Relaxed structures from a DFT study of the etch step (*N)SiF3 + HF(g) + HF(g) → *NH + HF(g) + SiF4(g) (HF breaking the last Si-N back bond, with a second HF as the proton's relay; once the site has reacted with 2 HF) on β-Si3N4(0001) with 6.0 OH and 6.0 NH per nm²

They can include metastable forms, forms that only their symmetry keeps from distorting, and reference structures, such as a clean host or a free molecule. Many lattices were held, and may come from another functional. Learned potentials proposed many of the starting structures, and made any amorphous part.

A slab (5 F, 39 H, 60 N, 8 O and 45 Si atoms), relaxed in r2SCAN+rVV10 with the first 60 atoms held:
157
Lattice="13.1581 0 0 -6.5791 11.3953 0 0 0 27.5" pbc="T T F"
H 10.907 0.976 6
H 6.859 1.361 6
H 1.971 1.461 6
H 4.328 4.775 6
H 0.28 5.159 6
H 8.55 5.26 6
H -2.251 8.573 6
H 6.859 8.958 6
H 1.971 9.058 6
H 4.546 1.866 6.36
H -0.657 2.727 6.36
H 9.269 3.005 6.359
H -2.033 5.664 6.36
H 5.922 6.525 6.36
H 2.689 6.803 6.359
H 4.546 9.463 6.36
H -0.657 10.323 6.36
H -3.89 10.602 6.359
N 8.772 0 7.197
Si 10.487 0.212 7.197
Si 7.731 1.379 7.197
Si 1.52 2.207 7.197
N -0.203 2.392 7.197
N 4.609 2.426 7.197
N 8.752 2.779 7.197
N 2.193 3.798 7.197
Si 3.908 4.011 7.197
Si 1.152 5.177 7.197
Si 8.099 6.006 7.197
N -1.97 6.225 7.197
N 6.376 6.191 7.197
N 2.173 6.577 7.197
N -4.386 7.597 7.197
Si -2.672 7.809 7.197
Si 7.731 8.975 7.197
Si 1.52 9.804 7.197
N -0.203 9.989 7.197
N 4.609 10.023 7.197
N -4.406 10.375 7.197
N 4.386 0 8.649
N 10.985 1.02 8.649
N 1.97 1.372 8.649
N 6.783 1.406 8.649
Si 5.059 1.591 8.649
Si -1.152 2.42 8.649
Si 9.251 3.586 8.649
N -2.193 3.799 8.649
N 4.406 4.818 8.649
N 0.203 5.205 8.649
N 8.549 5.171 8.649
Si -1.52 5.389 8.649
Si 5.427 6.218 8.649
Si 2.672 7.384 8.649
N 4.386 7.597 8.649
N -2.173 8.617 8.649
N 1.97 8.969 8.649
N 6.782 9.003 8.649
Si 5.059 9.188 8.649
Si -1.152 10.017 8.649
Si -3.908 11.183 8.649
N 8.767 0.008 10.102
Si 10.486 0.201 10.091
Si 7.739 1.396 10.095
Si 1.499 2.21 10.095
N -0.223 2.399 10.097
N 4.63 2.42 10.092
N 8.761 2.798 10.1
Si 3.918 3.997 10.105
Si 1.162 5.186 10.109
Si 8.084 6.004 10.096
N -1.939 6.207 10.109
N 6.355 6.188 10.101
N 2.181 6.593 10.103
N -4.38 7.587 10.112
Si -2.659 7.791 10.099
Si 7.744 8.977 10.097
Si 1.507 9.817 10.094
N -0.218 9.99 10.096
N 4.621 10.015 10.094
N -4.387 10.372 10.097
N 2.2 3.798 10.173
N 10.965 1.009 11.531
N 2.009 1.338 11.462
N 6.794 1.435 11.544
Si 5.074 1.572 11.541
N 8.521 5.175 11.546
N -2.159 8.589 11.547
N 1.963 9.007 11.544
Si -1.18 2.402 11.556
Si 9.242 3.605 11.566
N 4.394 4.814 11.573
N 0.241 5.158 11.578
Si -1.487 5.376 11.574
Si 5.406 6.236 11.555
Si 2.661 7.434 11.554
N 4.387 7.621 11.648
N 6.809 9.007 11.551
Si 5.089 9.209 11.563
Si -1.15 9.988 11.566
Si -3.896 11.171 11.562
N -2.196 3.802 11.662
N -2.176 11.377 11.668
H 2.253 1.967 12.222
N 4.498 2.44 12.906
N 2.127 6.588 12.919
N 4.591 10.09 12.939
Si 10.457 0.243 13.011
Si 7.717 1.368 13.012
N -0.303 2.34 13.014
N 8.737 2.751 12.978
Si 8.133 6.033 13.004
N -2.004 6.244 12.971
N 6.415 6.233 12.968
Si -2.682 7.827 13.018
Si 7.738 8.981 13.024
Si 1.546 9.821 13.017
N -0.157 9.995 12.968
N -4.436 10.372 12.981
N 8.757 0.014 13.127
H 0.503 1.741 13.106
Si 3.943 4.044 13.05
Si 1.157 5.225 13.059
N -4.379 7.61 13.118
H 4.152 1.819 13.63
H 9.515 2.621 13.63
H -0.267 3.147 13.62
N 2.277 3.962 13.583
H -2.476 5.624 13.631
H 6.14 6.99 13.6
H -0.485 10.685 13.644
H 4.375 9.494 13.734
H -3.77 10.418 13.75
H 2.49 6.961 13.795
H 5.581 5.181 13.97
H 11.713 1.562 14.177
H 8.476 4.241 14.213
O 10.851 1.111 14.33
O 6.739 1.31 14.323
O 4.716 4.793 14.317
O 0.157 5.177 14.348
O 8.634 5.197 14.312
H -0.598 5.788 14.273
O -2.224 8.672 14.334
O 6.797 8.828 14.349
H -1.292 8.937 14.293
O 2.009 8.95 14.318
H 6.079 2.014 14.368
H 6.204 9.543 14.604
H 2.51 9.394 15.014
H 4.205 5.923 15.05
Si 2.101 3.423 15.195
F 3.233 2.333 15.447
F 0.762 2.667 15.521
F 3.86 6.765 15.461
H 4.284 8.231 15.758
F 4.343 9.181 15.794
F 2.311 4.524 16.289
